Ti3Si5Ge (space group C2, monoclinic) by r²SCAN-L -> volume 14.4 Å³/atom
Ni12AlAs3 (space group P4/mmm, tetragonal) by vdW-DF-C09 -> computed band gap 0.00 eV
C14H14Cl2N2OZn (space group P-1, triclinic), under an applied pressure of 3 GPa by HSE06+D3(BJ) -> mean electron mass 5.41 m_e
Ba2FeTaO6 (space group Fm-3m, cubic), ordering with P4/mmm symmetry, 100% of pairs unlike by mBEEF (remark: not the ground state; doubtful: it includes the strain energy of another functional's geometry) -> energy of formation -2.87 eV/atom
Sc4RuIr (space group I422, tetragonal), under an applied pressure of 4 GPa by rev-vdW-DF2 -> density of states within about 0.2 eV of the Fermi level 1.016 states/eV per atom
Pb2Sn2SSe3 (space group P4mm) by PET-OMAD-S (machine-learned potential) -> volume 26.7 Å³/atom
HfZrLiCuSn4 (space group Pmm2, orthorhombic) by rSCAN -> density of states within about 0.2 eV of the Fermi level 0.456 states/eV per atom
TlCuSe (space group P4/nmm, tetragonal) by LDA (remark: without LO-TO splitting) -> top optical phonon 173 cm-1
WTi2O6 (space group P-31m) by SCAN -> density of states within about 0.2 eV of the Fermi level 0.333 states/eV per atom, spin polarisation near the Fermi level 84.49 %, largest spin moment on one atom 1.135 μB
HfNb3N2 (space group P4mm, tetragonal) by rSCAN -> density of states within about 0.2 eV of the Fermi level 0.635 states/eV per atom
HfV2C2 (space group R-3m, rhombohedral), under uniaxial strain of -1.5% in the [11-20] direction by PBEsol -> density of states within about 0.2 eV of the Fermi level 0.410 states/eV per atom, energy relative to the unstrained cell 2.957 meV/atom, uniaxial stress, positive in tension -5.724 GPa
Tl2TeO2F4 (space group I4/m, tetragonal) by PBEsol -> lowest optical phonon at the zone centre (negative if imaginary) 43.73 cm⁻¹